Q: What does rev-vdW-DF2 give for tBuNH2 adsorbed on Ir(111), with a quarter layer of O in fcc hollows (2×2) (molecularly adsorbed at 0.98 per nm²)?
A: The shortest N-Ir bond length between adsorbate and surface is 2.20 Å.